Computed values

Task: estimate the transition-state theory on r²SCAN+rVV10 result for the reaction [C4H9S]* + TiI4 → I* + [C4H9S]TiI3 at a full inhibitor layer of butanethiol (bound by BuSH → C4H9S* + ½ H2; 5.6 per nm²) on clean TiN(100) surface (1.78 nm² supercell, gas pressure 10 Pa) (remark: not checked against measurements; from a constrained structure, not a true saddle; its electronic state is in doubt; the reference layer relaxed to a lower form; the top may be a constrained point on the way into the layer; with estimated vibrations).
Answer: log10 of the prefactor of the reaction from the adsorbed state in s⁻¹ (400 °C) 12.3 and log10 of the rate constant of the reaction from the adsorbed state in s⁻¹ (400 °C) -15.3

Task: estimate the r²SCAN+rVV10 result for the reaction [C6H6N]* + InMe3 → Me* + [C6H6N]InMe2 (InMe3 = trimethylindium) at a full inhibitor layer of aniline (bound by aniline + OH* → C6H6N* + H2O; 4.2 per nm²), less one molecule per cell, on amorphous HfO2 with 6.7 OH per nm² (1.19 nm² cell) (remark: not checked against measurements; from a constrained structure, not a true saddle; one patch of a glass that a learned potential made; the products lie above the transition state).
Answer: transition-state energy (relative to the separated reactants) 0.22 eV

Task: estimate the r²SCAN+rVV10 result for the reaction O-H* + TiI4 → O-TiI3* + HI at a full inhibitor layer of (dimethylamino)trimethylsilane (bound by SiMe3(NMe2) + H* → SiC3H9* + C2H7N; 2.8 per nm²), less one molecule per cell, on OH-terminated amorphous SiO₂ (4.1 OH nm⁻²) (lateral cell area: 1.45 nm²) (remark: one patch of a glass that a learned potential made; the slab has a lower form).
Answer: reacting H-I distance at the transition state 1.88 Å, reacting Ti-O distance at the transition state 1.98 Å, reacting O-H distance at the transition state 1.26 Å and reacting Ti-I distance at the transition state 3.89 Å

Q: What does transition-state theory on rev-vdW-DF2//r²SCAN+rVV10 give for tetrakis(dimethylamido)hafnium adsorbed on a full inhibitor layer of acetone (bound by acetone → C3H5O* + ½ H2; 4.7 per nm²) on bare W(110) (1.48 nm² cell) (remark: not checked against measurements; with estimated vibrations)?
A: The log10 of the rate constant of molecular desorption in s⁻¹ (150 °C) is 12.6.